First-principles data

Q: What does r2SCAN meta-GGA give for Pr<sub>2</sub>H<sub>4</sub>S in No. 166?
A: The mean net atomic charge of Pr from Bader analysis is 1.91 e, the mean net atomic charge of H from Bader analysis is -0.63 e and the mean net atomic charge of S from Bader analysis is -1.32 e.

Task: estimate the r2SCAN meta-GGA result for Ga<sub>3</sub>Rh<sub>4</sub>Ni in No. 47.
Answer: mean net atomic charge of Ni from Bader analysis 0.28 e, mean net atomic charge of Rh from Bader analysis -0.58 e and mean net atomic charge of Ga from Bader analysis 0.68 e

Q: What does r2SCAN meta-GGA give for Rh<sub>5</sub>YSb<sub>2</sub> in No. 71?
A: The mean net atomic charge of Y from Bader analysis is 1.79 e, the mean net atomic charge of Rh from Bader analysis is -0.51 e and the mean net atomic charge of Sb from Bader analysis is 0.37 e.

Q: What does r2SCAN meta-GGA give for GaPt<sub>9</sub>La<sub>2</sub> in No. 65?
A: The mean net atomic charge of La from Bader analysis is 1.77 e, the mean net atomic charge of Pt from Bader analysis is -0.48 e and the mean net atomic charge of Ga from Bader analysis is 0.75 e.

Task: estimate the r2SCAN+rVV10 result for zinc indium telluride (ZnIn<sub>2</sub>Te<sub>4</sub>) in No. 121.
Answer: mean net atomic charge of Zn from Bader analysis 0.57 e, mean net atomic charge of In from Bader analysis 0.81 e and mean net atomic charge of Te from Bader analysis -0.55 e

Q: What does r2SCAN meta-GGA give for TaVMo in P4/nmm?
A: The mean net atomic charge of Ta from Bader analysis is 0.27 e, the mean net atomic charge of V from Bader analysis is 0.47 e and the mean net atomic charge of Mo from Bader analysis is -0.73 e.

Q: What does r2SCAN meta-GGA give for La3Al2Sn4 in C2/m?
A: The mean net atomic charge of La from Bader analysis is 1.32 e, the mean net atomic charge of Al from Bader analysis is 0.75 e and the mean net atomic charge of Sn from Bader analysis is -1.36 e.

Q: What does r2SCAN meta-GGA give for FeSiP6 in C2/m?
A: The mean net atomic charge of Fe from Bader analysis is 0.33 e, the mean net atomic charge of Si from Bader analysis is 1.92 e and the mean net atomic charge of P from Bader analysis is -0.37 e.

Q: What does r2SCAN+rVV10 give for HgSiPH in No. 156?
A: The mean net atomic charge of Hg from Bader analysis is 0.01 e, the mean net atomic charge of Si from Bader analysis is 2.29 e, the mean net atomic charge of P from Bader analysis is -1.64 e and the mean net atomic charge of H from Bader analysis is -0.66 e.

Q: What does r2SCAN meta-GGA give for AuZr<sub>2</sub>B<sub>2</sub> in No. 65?
A: The mean net atomic charge of Zr from Bader analysis is 1.65 e, the mean net atomic charge of Au from Bader analysis is -1.25 e and the mean net atomic charge of B from Bader analysis is -1.03 e.

Task: estimate the r2SCAN meta-GGA result for Sn<sub>3</sub>La<sub>3</sub>Ca<sub>2</sub> in No. 193.
Answer: mean net atomic charge of Ca from Bader analysis 1.32 e, mean net atomic charge of La from Bader analysis 1.26 e and mean net atomic charge of Sn from Bader analysis -2.14 e

Q: What does r2SCAN meta-GGA give for Gd<sub>3</sub>BO<sub>3</sub>S<sub>3</sub> in No. 2?
A: The mean net atomic charge of Gd from Bader analysis is 2.05 e, the mean net atomic charge of B from Bader analysis is 2.40 e, the mean net atomic charge of O from Bader analysis is -1.55 e and the mean net atomic charge of S from Bader analysis is -1.30 e.

Task: estimate the r2SCAN+U result for CrMnBi<sub>2</sub>O<sub>6</sub> in No. 1.
Answer: mean net atomic charge of Bi from Bader analysis 1.94 e, mean net atomic charge of Mn from Bader analysis 1.82 e, mean net atomic charge of Cr from Bader analysis 1.87 e and mean net atomic charge of O from Bader analysis -1.26 e

Q: What does r2SCAN meta-GGA give for AlIn<sub>3</sub>Au<sub>2</sub>Ca<sub>2</sub> in No. 8?
A: The mean net atomic charge of Ca from Bader analysis is 1.39 e, the mean net atomic charge of Au from Bader analysis is -1.80 e, the mean net atomic charge of In from Bader analysis is -0.10 e and the mean net atomic charge of Al from Bader analysis is 1.11 e.

Task: estimate the r2SCAN meta-GGA result for Zr<sub>6</sub>C<sub>3</sub>O<sub>2</sub> in No. 12.
Answer: mean net atomic charge of Zr from Bader analysis 1.62 e, mean net atomic charge of C from Bader analysis -2.23 e and mean net atomic charge of O from Bader analysis -1.52 e

Task: estimate the r2SCAN meta-GGA result for L10 CrPt in P4/mmm.
Answer: mean net atomic charge of Cr from Bader analysis 0.96 e and mean net atomic charge of Pt from Bader analysis -0.96 e

Q: What does r2SCAN meta-GGA give for SnIn<sub>2</sub>Zr<sub>9</sub> in No. 123?
A: The mean net atomic charge of Zr from Bader analysis is 0.52 e, the mean net atomic charge of In from Bader analysis is -1.49 e and the mean net atomic charge of Sn from Bader analysis is -1.66 e.

Q: What does r2SCAN meta-GGA give for Fe<sub>8</sub>NbTi<sub>3</sub> in No. 160?
A: The mean net atomic charge of Ti from Bader analysis is 1.30 e, the mean net atomic charge of Nb from Bader analysis is 0.82 e and the mean net atomic charge of Fe from Bader analysis is -0.59 e.

Task: estimate the r2SCAN meta-GGA result for Sn<sub>2</sub>Zr<sub>3</sub> in No. 127.
Answer: mean net atomic charge of Zr from Bader analysis 1.05 e and mean net atomic charge of Sn from Bader analysis -1.57 e

Q: What does r2SCAN meta-GGA give for SnIn<sub>2</sub>Zn<sub>2</sub> in No. 10?
A: The mean net atomic charge of Zn from Bader analysis is -0.10 e, the mean net atomic charge of In from Bader analysis is 0.19 e and the mean net atomic charge of Sn from Bader analysis is -0.18 e.

Task: estimate the r2SCAN meta-GGA result for RhCo<sub>2</sub>Ta in No. 123.
Answer: mean net atomic charge of Ta from Bader analysis 1.37 e, mean net atomic charge of Co from Bader analysis -0.23 e and mean net atomic charge of Rh from Bader analysis -0.92 e

Q: What does r2SCAN+rVV10 give for Cs3BeCl5 in I4/mcm?
A: The mean net atomic charge of Cs from Bader analysis is 0.87 e, the mean net atomic charge of Be from Bader analysis is 1.72 e and the mean net atomic charge of Cl from Bader analysis is -0.86 e.

Task: estimate the r2SCAN meta-GGA result for NaLi3SiO4 in I41/a.
Answer: mean net atomic charge of Na from Bader analysis 0.88 e, mean net atomic charge of Li from Bader analysis 0.89 e, mean net atomic charge of Si from Bader analysis 3.29 e and mean net atomic charge of O from Bader analysis -1.71 e

Q: What does r2SCAN+rVV10 give for C<sub>3</sub>H<sub>14</sub>N<sub>2</sub>O<sub>11</sub>S<sub>2</sub>U in No. 2?
A: The mean net atomic charge of N from Bader analysis is -1.14 e, the mean net atomic charge of H from Bader analysis is 0.34 e, the mean net atomic charge of U from Bader analysis is 3.13 e, the mean net atomic charge of C from Bader analysis is 0.19 e, the mean net atomic charge of O from Bader analysis is -1.30 e and the mean net atomic charge of S from Bader analysis is 4.08 e.

Q: What does r2SCAN meta-GGA give for Cu6Au2Zn in C2/m?
A: The mean net atomic charge of Cu from Bader analysis is 0.06 e, the mean net atomic charge of Au from Bader analysis is -0.44 e and the mean net atomic charge of Zn from Bader analysis is 0.50 e.

Q: What does r2SCAN meta-GGA give for CrW<sub>2</sub>V in No. 123?
A: The mean net atomic charge of V from Bader analysis is 0.76 e, the mean net atomic charge of W from Bader analysis is -0.48 e and the mean net atomic charge of Cr from Bader analysis is 0.21 e.

Task: estimate the r2SCAN+rVV10 result for Nb<sub>2</sub>Te in No. 129.
Answer: mean net atomic charge of Nb from Bader analysis 0.36 e and mean net atomic charge of Te from Bader analysis -0.72 e

Q: What does r2SCAN meta-GGA give for DyMnGa in P-62m?
A: The mean net atomic charge of Dy from Bader analysis is 1.43 e, the mean net atomic charge of Mn from Bader analysis is 0.04 e and the mean net atomic charge of Ga from Bader analysis is -1.47 e.

Q: What does r2SCAN meta-GGA give for FeBaN<sub>2</sub> in No. 64?
A: The mean net atomic charge of Ba from Bader analysis is 1.45 e, the mean net atomic charge of Fe from Bader analysis is 1.25 e and the mean net atomic charge of N from Bader analysis is -1.35 e.

Task: estimate the r2SCAN meta-GGA result for Zr3Pt12Ga in P4/mmm.
Answer: mean net atomic charge of Zr from Bader analysis 1.96 e, mean net atomic charge of Pt from Bader analysis -0.57 e and mean net atomic charge of Ga from Bader analysis 0.95 e

Q: What does r2SCAN meta-GGA give for Zn<sub>2</sub>PtLa<sub>5</sub> in No. 55?
A: The mean net atomic charge of La from Bader analysis is 1.01 e, the mean net atomic charge of Pt from Bader analysis is -2.24 e and the mean net atomic charge of Zn from Bader analysis is -1.41 e.

Task: estimate the r2SCAN meta-GGA result for Al<sub>2</sub>Au<sub>3</sub>Pd in No. 12.
Answer: mean net atomic charge of Pd from Bader analysis -1.65 e, mean net atomic charge of Au from Bader analysis -0.64 e and mean net atomic charge of Al from Bader analysis 1.79 e